Calculated properties

Q: What does AM05 give for the Zn-Au-Ag compound ZnAuAg3 [P1] (remark: doubtful: it includes the strain energy of another functional's geometry)?
A: The relative energy taking the Cm atomic ordering with 100% unlike-species pairs as zero is 15.23 meV/atom.